First-principles data

We ran PBE+D3 on an ultrathin sheet of GaIn2Se2S [Cm] (1 layer) (remark: doubtful: it includes the strain energy of another functional's geometry) and found that its formation enthalpy is -0.52 eV/atom.
We ran DFT (PBEsol) on In4P3Sb [I-42m] and found that its formation enthalpy is -0.15 eV/atom.